At the GGA-PBEsol level, Co2Nb [C2/m] shows an average distance from the Nb site to its 12 nearest neighbors of 2.623 angstrom.